Calculated properties

r²SCAN predicts that NaMgAuSnO4 in P21/c has a formation enthalpy of -1.82 eV/atom.
r²SCAN gives MgSc8SiS10 in C2/m a formation enthalpy of -1.97 eV/atom.
r²SCAN gives Ac₆AsS₅ in C2/m, No. 12 a formation enthalpy of -2.23 eV/atom.
r²SCAN predicts that Ni4N in Pm-3m has a formation enthalpy of 0.09 eV/atom.
r²SCAN predicts that Co3Ni2Pt in C2/m has a formation enthalpy of -0.06 eV/atom.
r²SCAN predicts that CsSc₂₂C₁₇ in P1̄, No. 2 has a formation enthalpy of -0.51 eV/atom.
HSE06 gives BaPb₃Co₅Mn₃F₂₄ in P1, No. 1 a formation enthalpy of -2.67 eV/atom.
HSE06+D3 gives TlBi2B5O12 in Pnma a formation enthalpy of -1.95 eV/atom.
HSE06 predicts that Mg₄Ni₃Ga₂O₁₀ in P1̄, No. 2 has a formation enthalpy of -2.14 eV/atom.
r²SCAN gives Zr₃Ir₃SiB₂ in P6̄2m, No. 189 a formation enthalpy of -0.96 eV/atom.
r²SCAN gives Mg₂V₄B₉ in P3̄m1, No. 164 a formation enthalpy of -0.62 eV/atom.
r²SCAN predicts that Rb₄Hf₄SnO₁₂ in P3̄m1, No. 164 has a formation enthalpy of -2.93 eV/atom.
r²SCAN gives SrCe₂O₄ in Pnma, No. 62 a formation enthalpy of -3.45 eV/atom.
r2SCAN+rVV10 predicts that Cs₁₂O₃Te₂ in P2₁/m, No. 11 has a formation enthalpy of -1.10 eV/atom.
r2SCAN+U gives LiMgCr₃VO₈ in R3m, No. 160 a formation enthalpy of -2.52 eV/atom.
r2SCAN+rVV10 predicts that K₂Ca₇ in P3̄m1, No. 164 has a formation enthalpy of 0.04 eV/atom.
r²SCAN predicts that LiMnCoSn in F4̄3m, No. 216 has a formation enthalpy of -0.13 eV/atom.
PBEsol predicts that CsRh10Al8Te2 in P4/mmm has a formation enthalpy of -0.95 eV/atom.
r²SCAN gives Ba₇MgIr₈F₄₈ in P1, No. 1 a formation enthalpy of -2.67 eV/atom.
r²SCAN predicts that Ca7FeHf6N14 in P-1 has a formation enthalpy of -1.59 eV/atom.
r²SCAN predicts that NbMo₃O₁₁ in R3m, No. 160 has a formation enthalpy of -2.25 eV/atom.
PBEsol gives Cs₂Zr₉C₆Bi₂Te₂ in R3̄, No. 148 a formation enthalpy of -0.84 eV/atom.
r²SCAN gives NbPtAl in Cmcm, No. 63 a formation enthalpy of -0.78 eV/atom.
r²SCAN predicts that LaMgIn in P6̄2m, No. 189 has a formation enthalpy of -0.54 eV/atom.